DFT results

Compound & Symmetry & Functional & Remark & Theoretical band-gap energy [eV] & observed \\
\hline
pyrochlore lanthanum stannate & - & HSEsol & - & 4.59 & band gap = 4.5 eV (pyrochlore) \\
CdIn3AsTe4 & P1 & G0W0 with spin-orbit coupling & - & 1.30 & - \\
tetragonal CuZn$_{2}$GaTe$_{4}$ & No. 121 & DD-r²SCANH with spin-orbit coupling & - & 1.50 & - \\
D03 Cu$_{3}$Al & - & r²SCAN & - & 0.00 & - \\
monoclinic Lu$_{2}$GeO$_{5}$ & No. 15 & HSE & - & 5.58 & - \\
monoclinic AgBiO$_{2}$ & No. 11 & DD-RSH-CAM with spin-orbit coupling & - & 2.78 & - \\
monoclinic LaIn$_{15}$Sb$_{16}$ & No. 8 & HSE & - & 0.46 & - \\
rhombohedral CsEr$_{6}$CI$_{12}$ & No. 148 & HSE & 4f levels left out & 0.97 & - \\